Simulation summary

GGA-PBEsol predicts that Sn$_2$ZrBa$_3$O$_9$ (Cmmm, No. 65) has a volume of 14.2 Å³/atom.
r²SCAN+rVV10 predicts that CdSnS2 (R3m) (-1.5% uniaxial strain along [1-100]) has a volume of 27.0 Å³/atom.